| crystal | symmetry | case | method | remark | result | measured |
|---|---|---|---|---|---|---|
| CsDyHgTe3 | Cmcm | - | hybrid DFT (HSE06) | 4f levels left out | theoretical band gap 1.71 eV | - |
| Sc$_{3}$InO$_{2}$(001) surface | Pmmn, No. 59 | - | r2SCAN+rVV10 | - | surface formation energy 1.20 J/m2 | - |
| Ra$_{5}$ScO$_{6}$ | C2/m, No. 12 | - | DFT (r2SCAN) | - | theoretical band gap 0.00 eV | - |
| CuAl2-type iron hemiboride | - | - | DFT (r2SCAN) | - | net spin moment 1.55 μB/atom | saturation moment per atom = 1.28 μB (Al2Cu type, bulk magnetic measurements) |
| anti-ThCr2Si2-type Gd$_{2}$BiO$_{2}$ | - | species: O2 | DFT (r2SCAN) | - | O$_{2}$ removal energy averaged over the entire O$_{2}$ content 11.90 eV per molecule; maximum mass loss as O$_{2}$ 5.8 % | - |
| Hg$_{2}$CdTe$_{3}$ | Cc, No. 9 | - | r2SCANh | - | E$_{f}$ -0.36 eV/atom | - |
| Ba$_{2}$CuO$_{3}$ | Immm, No. 71 | - | DFT (r2SCAN) | - | net spin moment 0.00 μB/atom | - |
| Hf15SiO32 | P1 | - | DFT (r2SCAN) | - | E$_{f}$ -3.69 eV/atom | - |
| Cs$_{2}$MnF$_{4}$ (cesium tetrafluoromanganate(II)) | I4/mmm, No. 139 | - | r2SCAN+U | - | D$_{calc}$ 4.76 g/cm³; ΔE vs. competing phases -14 meV per atom | - |
| Pd$_{5}$Ge | C2/m, No. 12 | - | RPBE | - | RPBE ΔE$_{ads}$(*H) -0.40 eV | - |
| Dy$_{3}$BiO$_{3}$ | C2/m, No. 12 | - | hybrid DFT (HSE06) | 4f levels left out | theoretical minimum vertical gap between the valence and conduction bands 1.14 eV | - |
| Sc15RhMo8O48 | Fmm2 | - | DFT (r2SCAN) | - | bulk elastic modulus 198 GPa | - |
| TlCuHfSe$_{3}$ | Cmcm, No. 63 | - | r2SCAN+rVV10 | - | bulk elastic modulus 46 GPa | - |
| Mg$_{7}$NiIn$_{8}$F$_{40}$(122) surface | P-1, No. 2 | - | DFT (r2SCAN) | - | surface formation energy 0.65 J/m2 | - |
| Ca3MgO | Pm-3m | (100) surface | RPBE | - | RPBE ΔE$_{ads}$(*N) -1.36 eV | - |
| Cu3Au-type ScIr$_{3}$ | - | - | DFT (r2SCAN) | - | volume 15.0 Å^3/atom | - |